1. Si(110) with an overlayer of SiO2, interstitial O (charge 0; 0.3 Å into the Si from the interface; nearest its centre are O at 0.0 Å, Si at 1.6 Å and Si at 1.6 Å) in a stack: PBEsol on HSE06 geometries (remark: atoms' shifts narrowly missed their lab check; one small model of the interface) defect-induced Si 2p core-level binding energy shift (initial-state approximation, mean of 2 atoms at 1.6 Å from the defect centre) 0.12 eV, defect-induced O 1s core-level binding energy shift (initial-state approximation, mean of 2 atoms at 2.6 Å from the defect centre) -0.07 eV, defect-induced Si 2p BE shift in the initial-state approximation (one atom, 3.1 Å from the defect center) -0.19 eV, defect-induced O 1s BE shift in the initial-state approximation (one atom, 3.2 Å from the defect center) -0.02 eV, defect-induced Si 2p BE shift in the initial-state approximation (one atom, 3.2 Å from the defect center) -0.13 eV, defect-induced initial-state Si 2p binding-energy shift for one atom 3.4 Å from the defect center (lower-valued of 2 site types at that distance) -0.17 eV